First-principles data

1. reaction Ta(CH3)3Cl2* + AlCl2* → Ta(CH3)3Cl* + AlCl3* on the Al-terminated Al3Ta(110) surface: r2SCAN+rVV10//rev-vdW-DF2 (remark: the same calculation in rev-vdW-DF2 missed its lab check; an adsorbed state has a lower form, perhaps behind a barrier; the barrier may be too low, as DFT didn't follow the whole path; no saddle, as the path falls straight to the products) barrier along the proposed path, relative to the separately adsorbed reactants 0.30 eV
2. second transition state in the aqueous oxidation of the Si-H bond of SiH2(SiH3)-H (a cluster model of silicon) by peracetic acid, 3 further explicit waters, etchant at 1 mol/L, multistep oxidation; at this point: H-O forms, Si-H breaks, O-O breaks and H transfer: B3LYP-D4/C-PCM silicon–hydrogen separation along the bond to the leaving group 1.559 angstrom, imaginary frequency magnitude 588 1/cm
3. He + Ca system (two neutral atoms in free space), pair energy minus the sum of the isolated-atom energies, lowest state found: scalar-relativistic PBE0 (remark: not checked against measurements) interaction energy at a separation of 2 Å 0.762 eV, interaction energy at a separation of 2.2 Å 0.536 eV, interaction energy at a separation of 2.4 Å 0.391 eV, interaction energy at a separation of 2.6 Å 0.284 eV, interaction energy at a separation of 2.8 Å 0.202 eV, interaction energy at a separation of 3 Å 0.139 eV
4. α-AlF3(01-12) with one extra AlF3 formula unit, added Al atom (originally bonded to 5 F) carrying 2 I (the surface has 2 F fewer), surface area of 1.92 nm² per cell: r2SCAN+rVV10 (remark: a state may be metastable) Bader charge on Al 2.47 e, total net charge on the ligands (Bader) -1.41 e, outward shift of the Al atom 0.25 angstrom, shortest Al–surface bond length 1.80 angstrom, number of remaining Al–surface bonds 3